First-principles data

Q: What does GGA-PBEsol give for HfO8SiTiZr in P2, no. 3 ((100) in-plane biaxial strain of +1%)?
A: The total energy per atom referenced to zero strain is 1.518 meV per atom and the average in-plane stress (tensile positive) is 2.218 GPa.

Task: estimate the rev-vdW-DF2 result for AuIn2SbSn2 in R3m, no. 160 ((0001) in-plane biaxial strain of +2.4%) (remark: doubtful).
Answer: total energy per atom referenced to zero strain 3.832 meV per atom

Task: estimate the rev-vdW-DF2 result for Mo3S2Te6V in Pmm2, no. 25 ((010) in-plane biaxial strain of +1.5%) (remark: doubtful).
Answer: total energy per atom referenced to zero strain 4.494 meV per atom

Q: What does GGA-PBE give for ordered Mg0.25Zn0.75O in P3m1, no. 156 (-3% uniaxial deformation along [0001])?
A: The total energy per atom referenced to zero strain is 4.553 meV per atom and the uniaxial stress (+ tensile, − compressive) is -3.474 GPa.